Computed values

TiO2 (P3221) | AM05 (remark: doubtful: it includes the strain energy of another functional's geometry) | relative energy vs. the P6222 polymorph 0.01 meV atom⁻¹
Mg-Ni compound Mg2Ni (Fm-3m, #225) | MACE-MPA-0 (machine-learned potential) | relative energy vs. the P6222 polymorph 211.7 meV atom⁻¹
stishovite (O2Si) (P42/mnm, #136) | DFT-PBE | relative energy vs. the P6222 polymorph 187.4 meV atom⁻¹
Se2Si (P3121, #152) | rSCAN (remark: doubtful: it includes the strain energy of another functional's geometry) | relative energy vs. the P6222 polymorph -150.6 meV atom⁻¹
tin oxide (SnO2) (P3121, #152) | PBE+D3(BJ) (remark: doubtful: it includes the strain energy of another functional's geometry) | relative energy vs. the P6222 polymorph -110.8 meV atom⁻¹
molybdenum silicide (MoSi2) (Fm-3m, #225) | DFT-r2SCAN (remark: doubtful: it includes the strain energy of another functional's geometry) | relative energy vs. the P6222 polymorph 831.9 meV atom⁻¹
tetragonal Si2W (I4/mmm, #139) | SevenNet-0 (machine-learned potential) | relative energy vs. the P6222 polymorph -34.17 meV atom⁻¹
rutile GeO2 | PBE+D3 | relative energy vs. the P6222 polymorph -167.5 meV atom⁻¹
cadmium fluoride (CdF2) (P3121, #152) | PET-MAD-S 1.6 (machine-learned potential) | relative energy vs. the P6222 polymorph -171.8 meV atom⁻¹